{"compound": "C at the Σ9 (114)[1-10] symmetric tilt grain boundary in bcc Mo", "system": "one solute atom per 0.84 nm²", "method": "r2SCAN", "remark": "not checked against measurements", "free-surface segregation energy from an interstitial site in bulk Mo (negative if bound), solute left where the cleavage finds it [eV]": -2.24}